{"compound": "β-Si3N4", "space_group": "P63/m", "system": "platinum atom occupying a silicon lattice site (PtSi), charge -1, spin 1/2, about C1 symmetry, nucleus: Si with 4 N at 1.65 to 1.75 Å, 3.09 Å from the atom with the most spin", "method": "HSE06 hybrid DFT", "remark": "the isotropic part lacks core polarization", "isotropic HFCC of ²⁹Si [MHz]": -5.28, "axial component b of the ²⁹Si hyperfine tensor (A∥ = a + 2b) [MHz]": -0.71}
{"compound": "clean α-Al2O3(0001)", "system": "C atom (in C2F3O2; bonded to 2 O and C) of reacted CF3COOH (split into C2F3O2 (on Al) and H (on O)), 0.73 nm⁻² coverage", "method": "r2SCAN on r2SCAN+rVV10 geometries", "remark": "other products may be lower", "ground-state Bader charge of C [e]": 1.86}
{"compound": "a 6-atom Sn cluster on monolayer MoS2", "system": "lowest heaped or upright form", "method": "r2SCAN+rVV10", "shortest Sn-Sn distance in the cluster [Å]": 2.88, "shortest interatomic distance to S in the surface [Å]": 3.40, "overall charge state of the cluster from Bader charge analysis [e]": 0.20, "total Hirshfeld spin moment of the cluster [μB]": 0.0, "cluster–support adhesion energy, E_adh (gas-phase cluster fixed in the adsorbed geometry as reference, positive for binding) [eV]": 0.70}
{"compound": "gaseous Sn(acac)2⁺", "system": "doublet, cation of: bis(acetylacetonato)tin", "method": "ωB97X-D3(BJ)", "shortest centre–ligand Sn–O bond distance [Å]": 2.020, "longest centre–ligand distance r_max(Sn–O) [Å]": 2.090, "smallest O–Sn–O bond angle [deg]": 88, "largest O–Sn–O bond angle [deg]": 174}
{"compound": "amorphous HfO2 surface with OH at an areal density of 6.7 nm⁻²", "system": "C atom (bonded to 3 H and N; one of 3 alike) of intact adsorbed NMe3, 0.84 nm⁻² coverage", "method": "r2SCAN+rVV10", "remark": "one small patch, and a learned potential made the glass", "smallest bond length d(C–H) [Å]": 1.09, "max. C-H bond distance [Å]": 1.10, "bond length d(C-N) [Å]": 1.47, "vertical distance above the highest heavy atom of the adsorbate-free surface [Å]": -1.2}
{"compound": "HN(CH3)2(a) → CH3NHCH2(a) + H(a) on the Ir(111) facet", "method": "harmonic transition-state theory on r2SCAN+rVV10//rev-vdW-DF2", "remark": "the same calculation in rev-vdW-DF2 missed its lab check on barriers", "lg(k_fwd/s⁻¹) at 200 °C": 6.1, "lg(k_fwd/s⁻¹) at 300 °C": 7.3, "lg(k_fwd/s⁻¹) at 400 °C": 8.1, "log10(k_rev/s⁻¹) at 300 °C, per site at unit coverages": 3.7, "log10 of the reactive sticking coefficient at 300 °C": 0.0}
{"compound": "reaction Al(EtCp)(CH3)* → Al(EtCp)* + CH3* on Al-terminated RuAl(100)", "method": "harmonic transition-state theory on rev-vdW-DF2", "remark": "this method missed its lab check on barriers", "lg(k_fwd/s⁻¹) at 200 °C": -0.9, "lg(k_fwd/s⁻¹) at 300 °C": 1.6, "lg(k_fwd/s⁻¹) at 400 °C": 3.3, "log10(k_rev/s⁻¹) at 300 °C, per site at unit coverages": 4.8}
{"compound": "unsupported 6-cation-layer HfO2 (-111) slab cleaved from the monoclinic P21/c phase", "system": "2×1 cell, bare, doped with 2 Al for Hf and 1 O vacancy per 87 Å² cell, dopants in the middle layers", "method": "LDA on r2SCAN+rVV10 geometries", "remark": "not checked against measurements", "energy of solution with corundum consumed and monoclinic HfO2 released [eV per Al]": 1.737, "magnitude of the change in the vacuum-level step ΔE_vac due to doping [eV]": 0.02}
{"compound": "a-SiO2 slab with 4.1 surface OH per nm²", "system": "reaction C6H4N3* + H* → benzotriazole at a full inhibitor layer of benzotriazole (bound by benzotriazole + OH* → C6H4N3* + H2O; 2.1 per nm²), simulation cell cross-section 1.45 nm²", "method": "transition-state theory on ωB97M-V//r2SCAN+rVV10", "remark": "r2SCAN+rVV10 missed its lab check on layers' densities and losses; one patch of a glass that a learned potential made; the saddle covers only part of the step; the slab has a lower form", "log10 of the net rate per site in s⁻¹ at 150 °C, ignoring competing reactions": -12.1, "log10 of the net rate per site in s⁻¹ at 250 °C, ignoring competing reactions": -6.3, "log10 of the net rate per site in s⁻¹ at 350 °C, ignoring competing reactions": -2.4, "log10 of the net rate per site in s⁻¹ at 450 °C, ignoring competing reactions": 0.2}
{"compound": "dissociative electron attachment to gas-phase CoFCl yielding F⁻ and CoCl", "method": "B2GP-PLYP-D3(BJ)//ωB97X-D3(BJ)", "remark": "not checked against measurements; spin-contaminated; an electronic state is unsure", "minimum energy thermochemically required for the reaction at 0 K [eV]": 2.13}
{"compound": "single gas-phase pair of neutral Zn atoms", "system": "lowest-energy state found, separate α and β spatial orbitals", "method": "scalar-relativistic MP2", "remark": "unlike r2SCAN's", "excess of α over β electrons at an interatomic distance of 1.4 Å": 0.00}
{"compound": "ZrAl", "space_group": "Cmcm", "system": "zirconium–aluminum divacancy", "method": "r2SCAN meta-GGA", "remark": "this method missed its lab check on diffusion in compounds; uses lower magnetic states in which it wasn't relaxed", "effective defect formation energy in the stoichiometric compound at 300 °C [eV]": 4.50}
{"compound": "monoclinic (P21/c) Hf0.5Zr0.5O2 with Al on 6.25% of the cation sites, Ga on 6.25% of the cation sites and compensating vacancies on 3.12% of the O sites", "system": "stress-free, one quasi-random Hf14Zr14Al2Ga2O62 cell", "method": "r2SCAN+rVV10", "mass density [g cm⁻³]": 7.552, "effective phonon frequency of the polar modes [cm⁻¹]": 346}
{"compound": "amorphous In-Zn oxide (In:Zn = 1:1)", "system": "O atom (bonded to 4 Zn at 1.88 to 1.99 Å), defect-free, quenched sample 3", "method": "r2SCAN with semicore states", "remark": "such values missed their lab check; a learned potential made the glass", "nuclear quadrupole coupling constant C_Q of ¹⁷O [MHz]": 1.63}
{"compound": "WSi2", "space_group": "I4/mmm", "system": "chlorine displaced off-center from the tungsten lattice site", "method": "r2SCAN meta-GGA", "remark": "not checked against measurements", "ΔEf relative to the most stable Cl site (W-rich limit set by E_f = 0 for a native defect) [eV]": 5.79, "ΔEf relative to the most stable Cl site (Si-rich limit set by E_f = 0 for a native defect) [eV]": 0.00, "formation energy above that of the most favorable Cl site, for chemical potentials at the middle of their allowed range [eV]": 1.66}
{"compound": "diamond cubic Si", "space_group": "Fd-3m", "system": "Fe migration by the interstitial mechanism, path: the lowest for long-range travel, charge 0", "method": "DFT (PBEsol)", "remark": "the same calculation in r2SCAN missed its lab check", "migration volume ΔVm = ∂Em/∂P [Å3]": 6.1, "lowest slope of migration energy vs. tensile biaxial strain in the (001) plane among hop orientations [meV/%]": -48, "highest slope of migration energy vs. tensile biaxial strain in the (001) plane among hop orientations [meV/%]": -31, "smallest signed change in migration barrier per unit tensile strain over all orientations, uniaxial stress along [110] [meV/%]": -36, "upper limit over orientations of the slope of hopping barrier versus tensile strain, uniaxial loading along [110] [meV/%]": -8}